Simulation summary

| compound | space group | functional | density [g/cc] | energy relative to competing phases [meV per atom] | E_coh per atom [eV atom⁻¹] | density of states at the Fermi energy [per eV per atom] |
|---|---|---|---|---|---|---|
| tetragonal Cu11CoIn4S16 | P-4m2, no. 115 | r2SCAN+rVV10 | 4.74 | 18 | 3.92 | 0.63 |